Calculated properties

1. Sc2Co3Al9 in Cmcm: r²SCAN mean Bader charge (Sc) 1.44 e, mean Bader charge (Co) -4.13 e, mean Bader charge (Al) 1.06 e
2. TiNiPtGa in I-4m2: r²SCAN mean Bader charge (Ti) 1.49 e, mean Bader charge (Ni) -0.25 e, mean Bader charge (Pt) -1.49 e, mean Bader charge (Ga) 0.25 e
3. Fe4Ni5Zn in Pmmm: r²SCAN mean Bader charge (Fe) 0.34 e, mean Bader charge (Ni) -0.31 e, mean Bader charge (Zn) 0.18 e
4. defect chalcopyrite CdAl2Te4 in I-4: r²SCAN+rVV10 mean Bader charge (Cd) 0.59 e, mean Bader charge (Al) 1.99 e, mean Bader charge (Te) -1.14 e
5. C16H6CoN10 in P2_1/c: r²SCAN+rVV10 mean Bader charge (Co) 1.48 e, mean Bader charge (C) 0.67 e, mean Bader charge (N) -1.29 e, mean Bader charge (H) 0.12 e
6. CsPbVSe4 in P2_1/m: r²SCAN+rVV10 mean Bader charge (Cs) 0.81 e, mean Bader charge (Pb) 1.04 e, mean Bader charge (V) 1.43 e, mean Bader charge (Se) -0.82 e
7. Y3PdN in Cmcm: r²SCAN mean Bader charge (Y) 1.46 e, mean Bader charge (Pd) -2.35 e, mean Bader charge (N) -2.05 e
8. Eu2As6O11 in P1: r²SCAN mean Bader charge (Eu) 1.75 e, mean Bader charge (As) 1.71 e, mean Bader charge (O) -1.25 e
9. Ni2PdSe6 in C2/m: r²SCAN+rVV10 mean Bader charge (Ni) 0.49 e, mean Bader charge (Pd) 0.26 e, mean Bader charge (Se) -0.21 e
10. NbCo4Cu in F-43m: r²SCAN mean Bader charge (Nb) 1.21 e, mean Bader charge (Co) -0.28 e, mean Bader charge (Cu) -0.11 e
11. Ti3Nb2Ir in Cmmm: r²SCAN mean Bader charge (Ti) 1.09 e, mean Bader charge (Nb) -0.53 e, mean Bader charge (Ir) -2.20 e
12. Hf3Mn2Ga4 in C2/m: r²SCAN mean Bader charge (Hf) 1.27 e, mean Bader charge (Mn) -0.15 e, mean Bader charge (Ga) -0.87 e